Simulation summary

sapphire (aluminium oxide), C on the Al site next to C on the Al site (C_Al–C_Al) / HSE (remark: C_Al–C_Al(-4) may not be converged; the host may rearrange around C_Al(-3)) / binding energy (positive if they attract) (C_Al(-3) + C_Al(-1) → C_Al–C_Al(-4)) 4.72 eV
B4 zinc(II) oxide, S on the O site next to Ga on the Zn site (S_O–Ga_Zn) / r²SCAN / binding energy (positive if they attract) (Ga_Zn(+1) + S_O(0) → Ga_Zn–S_O(+1)) -0.19 eV